Calculated properties

4H-SnS2, two-dimensional structure, 4 ML by LDA (remark: doubtful) => electron affinity 5.66 eV; vs experiment: SnS2 (P-3m1): electron affinity = 4.16 eV (single crystal, 300 K, slight surface contamination, possible band bending, XPS and IPES)
CSiO4 (#150) by SevenNet-l3i5 (machine-learned potential) => formation energy -1.62 eV per atom
Na8Se3S (#221) by PBEsol => density 2.507 g/cm³, mean distance to the nearest neighbour 2.869 Å, lattice constant a 6.694 Å, mean distance from S to its 8 nearest neighbours 2.855 Å, mean distance from Se to its 8 nearest neighbours 2.914 Å
Al3GaP2N2 (Cmc21) by PBEsol (remark: doubtful: it includes the strain energy of another functional's geometry) => energy of mixing from Al3GaN4 and Al3GaP4 in the P63mc structure 181.3 meV/atom